{"formula": "K3LaPu2S6", "sg": "C2/m", "xc": "r²SCAN+rVV10", "sizes of spin moments (with spin-orbit coupling, Pu) [μB]": 4.57, "net spin moment (with spin-orbit coupling) [μB per formula unit]": 9.71}